First-principles data

Within r2SCAN, the C interstitial at the 48.9° asymmetric Σ51 (1 -4 0)/(-10 -2 7) grain boundary in bcc Mo (number 90 of 123 candidate sites, most stable first, ranked by a machine-learned force field, solute areal density 0.81 nm⁻²) is found to have a minimum C-Mo internuclear distance of 1.97 angstrom, a net Bader charge of the C solute atom of -1.55 e and a V_Voronoi(C solute) of 9.0 Å3.